First-principles data

1. SrCs2Br2Cl2 [I4/mmm]: r²SCAN+rVV10 electron density-of-states effective mass 0.40 m₀, effective density of states for electrons at T = 300 K 6.4e+18 cm^-3, CB1–CB2 separation 0.55 eV, hole effective mass mp* 4.8 m₀, density of states effective mass of holes 8.4 m₀, effective density of states at the valence band edge at 300 K 6.1e+20 cm^-3
2. C21H14ClNO [P-1]: r²SCAN+rVV10 electron density-of-states effective mass 5.2 m₀, effective density of states for electrons at T = 300 K 3e+20 cm^-3, CB1–CB2 separation 0.01 eV, hole effective mass mp* 15 m₀, density of states effective mass of holes 10 m₀, effective density of states at the valence band edge at 300 K 7.9e+20 cm^-3
3. Ca3BiP [C2/m]: r²SCAN+rVV10 electron density-of-states effective mass 1.8 m₀, effective density of states for electrons at T = 300 K 5.9e+19 cm^-3, CB1–CB2 separation 0.27 eV, hole effective mass mp* 0.31 m₀, density of states effective mass of holes 0.39 m₀, effective density of states at the valence band edge at 300 K 6e+18 cm^-3
4. ErPrRb2Te4 [P2/m]: r²SCAN+rVV10 electron density-of-states effective mass 0.99 m₀, effective density of states for electrons at T = 300 K 2.5e+19 cm^-3, CB1–CB2 separation 0.04 eV, hole effective mass mp* 0.54 m₀, density of states effective mass of holes 1.1 m₀, effective density of states at the valence band edge at 300 K 2.7e+19 cm^-3
5. In3Tl2RbBr6 [C2/m]: r²SCAN+rVV10 electron density-of-states effective mass 0.78 m₀, effective density of states for electrons at T = 300 K 1.7e+19 cm^-3, CB1–CB2 separation 0.19 eV, hole effective mass mp* 0.60 m₀, density of states effective mass of holes 1.4 m₀, effective density of states at the valence band edge at 300 K 4.3e+19 cm^-3
6. K3Pm2DyTe6 [C2/m]: r²SCAN+rVV10 electron density-of-states effective mass 1.3 m₀, effective density of states for electrons at T = 300 K 3.8e+19 cm^-3, CB1–CB2 separation 0.23 eV, hole effective mass mp* 0.53 m₀, density of states effective mass of holes 1.0 m₀, effective density of states at the valence band edge at 300 K 2.5e+19 cm^-3
7. C10H26Co3N4O20P4 [P-1]: r²SCAN+U+rVV10 electron density-of-states effective mass 17 m₀, effective density of states for electrons at T = 300 K 1.8e+21 cm^-3, energy offset of the next same-spin conduction band 0.00 eV, energy of the opposite-spin conduction band minimum above the CBM 0.04 eV, hole effective mass mp* 14 m₀, density of states effective mass of holes 11 m₀
8. PuNp2K3Te6 [C2/m]: r²SCAN+rVV10 electron density-of-states effective mass 9.8 m₀, effective density of states for electrons at T = 300 K 7.7e+20 cm^-3, energy offset of the next same-spin conduction band 0.00 eV, energy of the opposite-spin conduction band minimum above the CBM 0.87 eV, hole effective mass mp* 1.5 m₀, density of states effective mass of holes 1.9 m₀
9. NpPa2K3N6 [C2/m]: r²SCAN electron density-of-states effective mass 12 m₀, effective density of states for electrons at T = 300 K 1e+21 cm^-3, energy offset of the next same-spin conduction band 0.05 eV, density of states effective mass of holes 16 m₀, effective density of states at the valence band edge at 300 K 1.7e+21 cm^-3, splitting between the top valence band and the next same-spin band 0.29 eV
10. NpLiCl5 [C2/c]: r²SCAN+rVV10 electron density-of-states effective mass 9.2 m₀, effective density of states for electrons at T = 300 K 7e+20 cm^-3, energy offset of the next same-spin conduction band 0.07 eV, energy of the opposite-spin conduction band minimum above the CBM 0.70 eV, hole effective mass mp* 9.3 m₀, density of states effective mass of holes 4.2 m₀
11. PaSr2Cl8 [C2/m]: r²SCAN+rVV10 electron density-of-states effective mass 5.3 m₀, effective density of states for electrons at T = 300 K 3e+20 cm^-3, energy offset of the next same-spin conduction band 0.00 eV, energy of the opposite-spin conduction band minimum above the CBM 0.47 eV, density of states effective mass of holes 19 m₀, effective density of states at the valence band edge at 300 K 2.1e+21 cm^-3
12. NaCaIrH6 [F-43m]: r²SCAN electron density-of-states effective mass 1.1 m₀, effective density of states for electrons at T = 300 K 2.9e+19 cm^-3, CB1–CB2 separation 2.50 eV, hole effective mass mp* 21 m₀, valence-band separation Ev1 − Ev2 0.00 eV
13. MgRb4As2 [R-3m]: r²SCAN+rVV10 electron density-of-states effective mass 0.23 m₀, effective density of states for electrons at T = 300 K 2.8e+18 cm^-3, CB1–CB2 separation 2.28 eV, hole effective mass mp* 3.3 m₀, density of states effective mass of holes 7.2 m₀, effective density of states at the valence band edge at 300 K 4.9e+20 cm^-3
14. Li3NiMn3O8 [P-1]: r²SCAN+U electron density-of-states effective mass 0.78 m₀, effective density of states for electrons at T = 300 K 1.7e+19 cm^-3, energy offset of the next same-spin conduction band 0.62 eV, energy of the opposite-spin conduction band minimum above the CBM 0.83 eV, hole effective mass mp* 1.6 m₀, density of states effective mass of holes 1.2 m₀
15. RbCeBr3 [Pnma]: r²SCAN+U electron density-of-states effective mass 6.6 m₀, effective density of states for electrons at T = 300 K 4.3e+20 cm^-3, energy offset of the next same-spin conduction band 0.00 eV, energy of the opposite-spin conduction band minimum above the CBM 0.12 eV, hole effective mass mp* 4.4 m₀, density of states effective mass of holes 2.2 m₀
16. Cd2HgSeS2 [Cmc2_1]: r²SCAN+rVV10 electron density-of-states effective mass 0.097 m₀, effective density of states for electrons at T = 300 K 7.6e+17 cm^-3, CB1–CB2 separation 1.44 eV, hole effective mass mp* 1.0 m₀, density of states effective mass of holes 1.4 m₀, effective density of states at the valence band edge at 300 K 4.2e+19 cm^-3
17. MoNb4Ba7O20 [P3m1]: r²SCAN electron density-of-states effective mass 18 m₀, effective density of states for electrons at T = 300 K 1.9e+21 cm^-3, CB1–CB2 separation 0.00 eV, hole effective mass mp* 4.9 m₀, density of states effective mass of holes 6.6 m₀, effective density of states at the valence band edge at 300 K 4.2e+20 cm^-3
18. C14H12F12I2N2 [P-1]: r²SCAN+rVV10 electron density-of-states effective mass 11 m₀, effective density of states for electrons at T = 300 K 9.4e+20 cm^-3, CB1–CB2 separation 0.33 eV, hole effective mass mp* 9.8 m₀, density of states effective mass of holes 13 m₀, effective density of states at the valence band edge at 300 K 1.2e+21 cm^-3
19. In2PmCsBr6 [R3]: r²SCAN+rVV10 electron density-of-states effective mass 4.6 m₀, effective density of states for electrons at T = 300 K 2.5e+20 cm^-3, CB1–CB2 separation 0.05 eV, hole effective mass mp* 2.5 m₀, density of states effective mass of holes 2.1 m₀, effective density of states at the valence band edge at 300 K 7.8e+19 cm^-3
20. Cu2YErO2S2 [P4mm]: r²SCAN electron density-of-states effective mass 0.36 m₀, effective density of states for electrons at T = 300 K 5.5e+18 cm^-3, CB1–CB2 separation 0.54 eV, hole effective mass mp* 1.2 m₀, density of states effective mass of holes 2.8 m₀, effective density of states at the valence band edge at 300 K 1.2e+20 cm^-3
21. VSbSe3 [Pnma]: r²SCAN+rVV10 electron density-of-states effective mass 1.3 m₀, effective density of states for electrons at T = 300 K 3.6e+19 cm^-3, energy offset of the next same-spin conduction band 0.00 eV, energy of the opposite-spin conduction band minimum above the CBM 0.34 eV, hole effective mass mp* 1.0 m₀, density of states effective mass of holes 0.62 m₀
22. YBaLiTe3 [Cmcm]: r²SCAN+rVV10 electron density-of-states effective mass 0.48 m₀, effective density of states for electrons at T = 300 K 8.5e+18 cm^-3, CB1–CB2 separation 0.45 eV, hole effective mass mp* 0.55 m₀, density of states effective mass of holes 0.67 m₀, effective density of states at the valence band edge at 300 K 1.4e+19 cm^-3
23. SrThN2 [P63/mmc]: r²SCAN electron density-of-states effective mass 1.2 m₀, effective density of states for electrons at T = 300 K 3.4e+19 cm^-3, CB1–CB2 separation 1.06 eV, hole effective mass mp* 0.87 m₀, density of states effective mass of holes 1.3 m₀, effective density of states at the valence band edge at 300 K 3.8e+19 cm^-3
24. Mg2Cs3H7 [I4/mmm]: r²SCAN electron density-of-states effective mass 1.3 m₀, effective density of states for electrons at T = 300 K 3.7e+19 cm^-3, CB1–CB2 separation 0.96 eV, hole effective mass mp* 1.2 m₀, density of states effective mass of holes 3.6 m₀, effective density of states at the valence band edge at 300 K 1.7e+20 cm^-3